DFT-r2SCAN run on tetragonal manganese aluminum (MnAl) in P4/nmm finished: volume = 14.2 Å³ per atom
DFT-r2SCAN run on monoclinic neodymium monosilicate (Nd2SiO5) in C2/c finished: energy of formation = -3.54 eV per atom
DFT-r2SCAN run on hexagonal Hf-Ti-W compound Hf2TiW3 in P63/mmc, (11-23) surface plane finished: surface energy = 2.78 J/m²
r2SCAN, for one domain at 0 K run on rhombohedral strontium thorate (SrThO3) in R3c finished: size of the longitudinal piezoelectric coefficient d along c = 6.8 pC/N